With r2SCAN+rVV10, we obtain for a substitutionally disordered alloy of CdGe$_{0.75}$Sn$_{0.25}$As$_{2}$ (I$\bar{4}$2d) a mixing energy of 4.6 meV/atom, an interaction parameter of 0.098 eV per shared site, a density of 5.60 g/cm³ and a volume above Vegard's law of 0.0 %.
With DFT-HSE06, we obtain for a pair made of H at an interstitial site and H at an interstitial site in Hf1 O4 Zr1 (Pc) (long-range-ordered alloy) a metastable transition level above valence band (+2/+1) of 5.27 eV, a metastable transition level below conduction band (+2/+1) of 0.32 eV, a metastable transition level above valence band (+1/0) of 2.34 eV, a metastable transition level below conduction band (+1/0) of 3.24 eV, a metastable transition level above valence band (0/-1) of 5.19 eV and a metastable transition level below conduction band (0/-1) of 0.40 eV.